We ran r2SCAN+rVV10 on a-SiN (atomic ratio Si:N = 89:11, 2.512 g/cc) (remark: a learned potential made the glass) and found that its pressure is 2.7 GPa.
We ran r2SCAN+rVV10 on amorphous indium silicon zinc oxide (Si/(In+Si+Zn) = 0.2, Zn/(In+Si+Zn) = 0.16) (remark: a learned potential made the glass) and found that its Cahill-Pohl minimum thermal conductivity at 300 K is 0.92 W/(m K), its Cahill-Pohl minimum thermal conductivity at high temperature is 1.0 W/(m K), its longitudinal speed of sound is 5.02 km/s and its transverse speed of sound is 2.53 km/s.
When amorphous Zn-doped In2O3 (16 cation % Zn) is calculated with r2SCAN+rVV10 (remark: a learned potential made the glass), the density is 6.668 g/cm³, the Young's modulus is 102.246 GPa, the mean coordination of the cations is 5.317, the mean bond length is 2.135 Å and the formation energy is -1.731 eV/atom.
We ran HSE06 hybrid DFT on the carbon interstitial (C_i) in a-LaAlO (atomic ratio La:Al:O = 20:20:60) (remark: this method failed its lab check; a learned potential made the glass) and found that its standard deviation over sites of the transition level above valence band (+4/+3) is 0.30 eV, its standard deviation over sites of the transition level above valence band (+3/+2) is 0.43 eV, its standard deviation over sites of the transition level above valence band (+2/+1) is 0.32 eV, its standard deviation over sites of the transition level above valence band (0/-1) is 0.26 eV, its standard deviation over sites of the transition level above valence band (-1/-2) is 0.15 eV and its standard deviation over sites of the transition level above valence band (-2/-3) is 0.40 eV.
We ran r2SCAN+rVV10 on amorphous C55H35Si10 at 2.283 g/cm³ (remark: a learned potential made the glass; the glass is under strong stress) and found that its pressure is 10.5 GPa.
When amorphous tin indium germanium oxide (In/(Sn+In+Ge) = 0.31, Ge/(Sn+In+Ge) = 0.11) is calculated with r2SCAN+rVV10 (remark: a learned potential made the glass), the mean Born charge (Ge) is 3.65 e, the mean Born charge (In) is 3.39 e, the mean Born charge (O) is -2.06 e and the mean Born charge (Sn) is 4.04 e.
When a niobium-for-aluminum substitution (NbAl) in a-AlHfO (atomic ratio Al:Hf:O = 25:12.5:62.5) is calculated with HSE06 hybrid DFT (remark: this method missed its lab check; a learned potential made the glass; only 3 of 6 sites gave a value; often inside a band), the standard deviation over sites of the vertical level above valence band (charge 0 to -1) is 0.22 eV.
We ran r2SCAN meta-GGA on amorphous silicon boron zinc phosphorus oxide (B/(Si+B+Zn+P) = 0.24, Zn/(Si+B+Zn+P) = 0.12, P/(Si+B+Zn+P) = 0.09) (remark: a learned potential made the glass) and found that its static dielectric constant is 4.544.
We ran r2SCAN+rVV10 on a-Sn-Ge-O (cation ratio Sn:Ge = 78:22) (remark: a learned potential made the glass) and found that its harmonic heat capacity (500 K) is 0.470 J/(g K) and its harmonic heat capacity (600 K) is 0.487 J/(g K).
When a-Sb–Te–Se (10 at.% Sb, 75 at.% Te and 15 at.% Se) is calculated with r2SCAN+rVV10 (remark: a learned potential made the glass), the harmonic heat capacity (100 K) is 0.176 J/(g K), the harmonic heat capacity (150 K) is 0.192 J/(g K), the harmonic heat capacity (200 K) is 0.199 J/(g K), the harmonic heat capacity (250 K) is 0.202 J/(g K), the harmonic heat capacity (300 K) is 0.204 J/(g K) and the harmonic heat capacity (400 K) is 0.206 J/(g K).
We ran r2SCAN+rVV10 on a-Ge–Te–Se (5 at.% Ge, 62 at.% Te and 33 at.% Se) (remark: a learned potential made the glass) and found that its harmonic heat capacity (100 K) is 0.185 J/(g K), its harmonic heat capacity (150 K) is 0.206 J/(g K), its harmonic heat capacity (200 K) is 0.215 J/(g K), its harmonic heat capacity (250 K) is 0.220 J/(g K), its harmonic heat capacity (300 K) is 0.223 J/(g K) and its harmonic heat capacity (400 K) is 0.225 J/(g K).
When a-Ge–Te–Se (43 at.% Ge, 21 at.% Te and 36 at.% Se) is calculated with r2SCAN with HSE06's shift (remark: a learned potential made the glass), the refractive index at 1550 nm is 3.615.
We ran r2SCAN+rVV10 on a-SiON (37.3 at.% Si, 38.9 at.% O and 23.8 at.% N) (remark: a learned potential made the glass; the cells have voids) and found that its harmonic heat capacity (500 K) is 0.965 J/(g K) and its harmonic heat capacity (600 K) is 1.03 J/(g K).
We ran r2SCAN meta-GGA on a gadolinium-for-tantalum substitution (GdTa) in a-TaO (atomic ratio Ta:O = 28.6:71.4) (averaged over sites, EF = E_VBM, μ_Gd from hcp Gd and μ_Ta from bcc Ta) (remark: the same calculation in HSE06 failed its lab check; a learned potential made the glass) and found that its formation energy (charge 0) is 2.16 eV, its formation energy (charge -1) is 3.51 eV and its formation energy (charge -2) is 4.31 eV.
When amorphous Si66Zn34 oxide is calculated with r2SCAN+rVV10 (remark: a learned potential made the glass), the electronic dielectric constant is 2.47 and the static dielectric constant is 6.24.
We ran r2SCAN+rVV10 on a-Ge–As–Te–Se (44 at.% Ge, 8 at.% As, 17 at.% Te and 31 at.% Se) (remark: a learned potential made the glass; this method failed its lab check; its conductivities tend to be low) and found that its Allen-Feldman thermal conductivity (600 K) is 0.184 W/(m K).